First-principles data

At the transition-state theory on optB88-vdW//r2SCAN+rVV10 level, the reaction Si-H* + SiH3(NSi2H6) → Si-NSi2H6* + SiH4 on H-passivated Si(100)-2×1 with each dimer atom bonded to one H (1.18 nm² cell, gas at 10 Pa) (remark: r2SCAN+rVV10 missed its lab check on sticking probabilities; the saddle covers only part of the step; with estimated vibrations) shows a base-10 logarithm of the unimolecular rate constant from the adsorbed state in s⁻¹ at 250 °C of -5.3.